DFT results

Compound & Symmetry & Case & Method & Remark & Result \\
\hline
polar orthorhombic hafnia & Pca2_1 & point defect Ti_Hf, M_tot = 0 μ_B at q = 0, M_tot = 1 μ_B at q = -1 & DD-r2SCAN + one-dimensional multiphonon theory with HSE06 coupling & depends on where the coupling is taken; such values missed their lab check badly, and real capture can be far faster & electron capture cross-section σn at 300 K via direct multiphonon emission, defect charge q = 0 before capture 3.7e-20 cm² \\
gallium nitride (GaN) & - & Ca_Ga–Vac_N center, M_tot = 0 μ_B at q = +2, M_tot = 1 μ_B at q = +1 & HSE06 + one-dimensional multiphonon theory & other routes probably dominate; such values missed their lab check badly, and real capture can be far faster & electron capture cross-section σn at 300 K via direct multiphonon emission, defect charge q = +2 before capture 9.1e-19 cm²; electron capture cross-section σn at 150 K via direct multiphonon emission, defect charge q = +2 before capture 4.5e-20 cm²; electron capture cross-section σn at 450 K via direct multiphonon emission, defect charge q = +2 before capture 1e-17 cm²; Cn (300 K, direct multiphonon capture, defect charge q = +2 before capture) 2.4e-11 cm³/s; activation energy of the electron capture cross-section near 300 K, charge state +2 0.15 eV \\
alpha-quartz silica & - & point defect P_O, M_tot = 2 μ_B at q = +1, M_tot = 1 μ_B at q = 0 & HISS + one-dimensional multiphonon theory with HSE06 coupling & the spin is unsure; such values missed their lab check badly, and real capture can be far faster & direct multiphonon-emission cross section for valence-band hole capture at 300 K, q = 0 4.3e-21 cm² \\
IGZO (InGaZnO4) & P2/m & point defect Sb_Ga, no cation disorder, net spin moment per supercell 0 μB in charge state +2 and 1 μB in charge state +1 & r2SCAN + one-dimensional multiphonon theory with HSE06 coupling & one charge is never the lowest (negative U); from an extrapolated curve; other routes probably dominate; such values missed their lab check badly, and real capture can be far faster & direct multiphonon-emission cross section for valence-band hole capture at 300 K, q = +1 2.5e-23 cm² \\